Computed values

wurtzite aluminum nitride, Mo-on-Al substitution, charge +1, spin 1, about C3v symmetry, nucleus: Al with 4 N at 1.89 to 1.91 Å, 3.22 Å from the atom with the most spin, mean of 3 alike / DD-PBE0 on HSE06 geometries / quadrupole coupling eQVzz/h of ²⁷Al: 1.93 MHz / net spin on the atom (in its Voronoi cell): 0.010 electrons
corundum (alumina), defect pair of a C-on-O substitution and a Ga-on-Al substitution, charge -1, spin 1/2, about C1 symmetry, nucleus: Al with 5 O at 1.88 to 2.05 Å and 1 C at 1.89 Å, 1.89 Å from the atom with the most spin / PBEsol on HSE06 geometries / quadrupole coupling eQVzz/h of ²⁷Al: -14.9 MHz / net spin on the atom (in its Voronoi cell): 0.015 electrons